Simulation summary

Crystal, Symmetry, Case, Method, Remark, Result
Al3Co4Ta, I4/mmm, "(100)-oriented surface, 10.2 Å thick film", r2SCAN+rVV10, -, density of electronic states g(E) within roughly 0.2 eV on either side of the Fermi level 0.415 states/eV per atom; electron spin polarization in an energy window around EF 23.02 %; maximum site-projected spin moment 1.131 μB
Ag2Sb2Se5S, Cm, -, r²SCAN, -, density of electronic states g(E) within roughly 0.4 eV on either side of the Fermi level 0.414 states/eV per atom; formation energy referenced to the C2/m phases of AgSbSe3 and AgSbS3 1.496 meV atom⁻¹
Au2Ag, Pnma, -, r²SCAN, -, mean atomic volume 17 Å^3/atom
AlGaGe2O7, Cc, -, PBEsol0, doubtful: it includes the strain energy of another functional's geometry, formation energy referenced to the C2/c phases of Al2Ge2O7 and Ga2Ge2O7 1.045 meV atom⁻¹
SrAgAuSnS4, C2, -, AM05, -, mean atomic volume 24 Å^3/atom
Sc3Si, Pnma, "(100)-oriented surface, 10.7 Å thick film", HSE, doubtful: it includes the strain energy of another functional's geometry, E_surf 1.6 J m-2
Al5Ti4, I4/mmm, "neutral He at an interstitial site (He(i)), 27-atom cell, Al-rich growth conditions", mBEEF, doubtful: it includes the strain energy of another functional's geometry, defect formation enthalpy ΔHf 2.6 eV
LuLaO3, P6_3/mmc, "(11-20)-oriented surface, 7.6 Å thick film", HSE, -, average nearest-neighbor distance 2.168 Å; extent of the slab's atomic coordinates along the surface normal 5.760 Å; closest atom–atom distance 2.036 Å
TiCl2, R3m, "sheet, 1 layer", HSE06+D3(BJ), -, CBM depth below vacuum 3.1 eV
MnSr3N3, Cmcm, "Cd replacing Mn (Cd(Mn)), 1 in every 4 substituted", PBEsol+DMFT, -, largest persistent d-electron local moment in the paramagnet 1.961 μB; largest instantaneous d-electron local moment 2.418 μB
Al5GaFe4, P4/mmm, "In replacing Ga (In(Ga)), 1 in every 4 substituted", r²SCAN, doubtful, density of electronic states g(E) within roughly 0.4 eV on either side of the Fermi level 0.506 states/eV per atom; electron spin polarization in an energy window around EF -30.77 %; cell spin magnetic moment 15.56 μB; maximum site-projected spin moment 2.548 μB
TiZrSe4, P2/m, -, vdW-DF2, -, density of electronic states g(E) within roughly 0.4 eV on either side of the Fermi level 0.282 states/eV per atom